Computed values

## Tc2MoNb2 [P4mm, no. 99]
DFT (r2SCAN) results
mean atomic volume: 15.9 Å3/atom